hybrid DFT (HSE06) gives Hf on Al's site next to Zn on Al's site in α-Al2O3 in R-3c (charge +1, spin 1/2, about C1 symmetry, nucleus: O with 2 Al at 1.86 to 1.88 Å, 1 Hf at 2.09 Å and 1 Zn at 2.12 Å, 3.99 Å from the atom with the most spin) (remark: HSE06, which gave the structure, may spread the hole too far) a net p spin on the atom (in its PAW sphere) of 0.093 electrons.

HSE06 on r²SCAN geometries predicts that an H atom (neighbours Ga at 1.68 Å (which has 4 O), In at 1.88 Å (4 O); nearest O at 2.43 and 2.44 Å) at an O vacancy with one H 3.4 Å away (charge 0; as H on metal; the missing O was bonded to 2 In and 1 Ga; the metals nearest to the vacant site are In at 2.0 Å, In at 2.1 Å, In at 3.4 Å, In at 3.5 Å and In at 3.7 Å) in amorphous In-Ga oxide (In:Ga = 3:1) (remark: a learned potential made the glass; this form is never the stable one in HSE06) has a net s spin on the atom (in its PAW sphere) of 0.002 electrons.

r²SCAN with a full core hole predicts that an O atom (neighbours Ga at 1.88 Å (which has 4 O), In at 2.01 Å (4 O), Zn at 2.05 Å (4 O)) in amorphous InGaZnO4 of low density (5.53 g/cm³) (defect-free, quenched sample 7, 1 eV broadening, energy scale calibrated to ZnO's measured peak) (remark: such values missed their lab check; a learned potential made the glass) has an onset of the O K-edge absorption (where the cross-section reaches 0.25 Mb) of 530.62 eV, a centroid of the O K-edge absorption (over 528 to 548 eV) of 538.25 eV, a peak energy of the O K-edge absorption (1st of 5 peaks) of 531.1 eV, a peak energy of the O K-edge absorption (2nd of 5 peaks) of 534.5 eV, a peak energy of the O K-edge absorption (3rd of 5 peaks) of 537.2 eV and a peak energy of the O K-edge absorption (4th of 5 peaks) of 541.2 eV.

r²SCAN ΔSCF on r²SCAN+rVV10 geometries gives a surface O atom (bonded to 3 Y, and to Mo of the adsorbate; 0.4 Å above the adsorbate-free surface's top heavy atom) beside reacted MoF6 (split into F5Mo (on O and Y) and F (on Y)) on bixbyite Y₂O₃ exposing an adsorbate-free (111) plane (adsorbate coverage of 0.52 per nm²) (remark: its lab check passed, but had no case like this; other products may be lower) an initial-state part of the O 1s shift (relative to the substrate's own line) of 2.91 eV.

r²SCAN+rVV10 gives the removal of one surface atom as H2O(g) on initially bare Cu2O(111), after adsorbing 7.3 HBr per nm² (1.24 nm² cell) (remark: not checked against measurements; a rebuilt layer, which a real surface needn't reach; an upper bound) a removal energy (at the easiest site found, with any ligands taken from the surface) of 0.56 eV.

LAK on r²SCAN geometries gives an In atom (with a share of the trapped electrons; neighbours O at 2.12, 2.14, 2.16 and 2.45 Å; nearest metal Zn at 2.75 Å; 3.15 Å from the defect) at interstitial H (charge -1; as a hydroxyl; nearest metals Zn at 2.4 Å, Zn at 2.4 Å, Ga at 2.8 Å, In at 2.9 Å and Ga at 3.0 Å) in amorphous In-Ga-Zn oxide (In:Ga:Zn = 2:1:1) (remark: such values missed their lab check, which had only other elements; a learned potential made the glass; it may ionize in a larger cell; metals trap two of the electrons, and in HSE06 such forms are almost never as stable as charge +1; the sign means little, as η is near 1) a quadrupole coupling C_Q of ¹¹⁵In of -275 MHz and a field-gradient asymmetry η of 0.96.

hybrid DFT (HSE06) gives one H sitting in an O vacancy of amorphous Sn-Zn oxide having Sn:Zn = 1:1 (remark: a learned potential made the glass; not checked against measurements) a standard deviation over sites of the reaction energy per H of filling the vacancy from H2 gas (charge 0 when empty and +1 when filled, Fermi level at the conduction band minimum) of 0.42 eV and a standard deviation over sites of the reaction energy per H of filling the vacancy from H2 gas (charge +2 when empty and +1 when filled, Fermi level at the conduction band minimum) of 0.35 eV.

LAK on r²SCAN geometries gives a Ga atom (neighbours O at 1.84, 1.87 and 1.98 Å; nearest metal Zn at 2.62 Å; 2.44 Å from the defect) with the most spin in its sphere at an O vacancy holding one H (charge 0; as H on metal; the missing O was bonded to 3 In; nearest metals In at 2.0 Å, In at 2.1 Å, Ga at 2.4 Å, In at 2.6 Å and Ga at 3.1 Å) in amorphous In-Ga-Zn-O (In:Ga:Zn = 2:3:1) (remark: not checked against measurements; a learned potential made the glass; it may ionize in a larger cell; the isotropic part lacks core polarization; this form is never the stable one in HSE06) an isotropic ⁶⁹Ga hyperfine coupling of 2987 MHz, a principal ⁶⁹Ga hyperfine value (smallest in size) of 2905 MHz, a principal ⁶⁹Ga hyperfine value (middle in size) of 2910 MHz and a principal ⁶⁹Ga hyperfine value (largest in size) of 3147 MHz.

r²SCAN+rVV10 gives a Li interstitial defect (Liᵢ) in B1 lead selenide a Bader charge of the Li atom (defect charge +1) of 0.87 e.

DFT (PBEsol) gives the band of the symmetric Si-H stretch of SiH3 bonded to Ge (one mode per cell) at the reacting site after the step Si2H6(g) → SiH3* + SiH3* (at two bonded surface atoms (bare Si and bare Ge)) on Si(110) surface with all other sites capped by H (A_cell = 1.3 nm²) (remark: not checked against measurements; the product may have lower forms) an infrared intensity (per cell, field normal to the surface) of 23 km/mol.

B3LYP-D4/C-PCM gives the second transition state in the aqueous cleavage of the Si-O bond of Si(OH)3-OH by F⁻ (2 further explicit waters, etchant at 1 mol/L, associative path; at this point: Si-O breaks and H transfer) a Si-O distance (bond to the leaving group) of 2.504 Å and a magnitude of the imaginary frequency of 149 cm-1.

RPBE//rev-vdW-DF2 gives CH₃NHCH₂CH₂N(CH₃)CH₃ surface species on a NiAl(100) slab with aluminum termination (remark: the same calculation in rev-vdW-DF2 missed its lab check) an adsorption energy (negative if bound) of -0.62 eV and a formation energy (against CH4(g), NH3(g) and H2(g)) of 5.45 eV.

RPBE//rev-vdW-DF2 gives the reaction (CH3)3CNH2* → CH3C(CH3)CH3* + NH2* on Hf/N-terminated HfN(100) (remark: not checked against measurements) a reaction energy (each species adsorbed separately) of -0.69 eV.

DFT (r2SCAN) predicts that a substitutional Be impurity at the Zr site (Be_Zr) in monoclinic zirconia in No. 14 (N↑ − N↓ equivalent to 0 μB at q = 0 and 1 μB at q = -1, higher-lying local minimum at q = -1) (remark: it has rearranged away from the named sites; the same atoms are lower as another defect; one charge is never the lowest (negative U); from an extrapolated curve; such values missed their lab check) has a relaxation energy (charge 0, from the geometry of charge -1) of 3.02 eV and a relaxation energy (charge -1, from the geometry of charge 0) of 3.64 eV.

harmonic transition-state theory on r²SCAN+rVV10//rev-vdW-DF2 predicts that MoBr₄* + SiI₃* → MoBr₃* + SiBrI₃* over the Si-terminated (10-11) surface of the hexagonal polymorph of MoSi₂ (remark: the same calculation in rev-vdW-DF2 missed its lab check on barriers; the surface itself rearranges; an adsorbate has partly split; close to its periodic image, so may depend on the cell's size; the path's real top is probably higher; only an estimate, as no saddle converged; further bonds break past the saddle) has a log10 of the forward rate constant in s⁻¹ (200 °C, per site at unit coverages) of 0.6, a log10 of the forward rate constant in s⁻¹ (300 °C, per site at unit coverages) of 2.7 and a log10 of the forward rate constant in s⁻¹ (400 °C, per site at unit coverages) of 4.2.

harmonic transition-state theory on RPBE//rev-vdW-DF2 gives the reaction Pt(CH3)3(Cp)* → Pt(cyclo[CCHCHCHCH])(CH3)3* + H* on Pt(111) (remark: the barrier may be too low, as DFT didn't follow the whole path; the reactant is unbound in this method, so this means little) a log10 of the forward rate constant in s⁻¹ (200 °C) of 8.0, a log10 of the forward rate constant in s⁻¹ (300 °C) of 8.8 and a log10 of the forward rate constant in s⁻¹ (400 °C) of 9.4.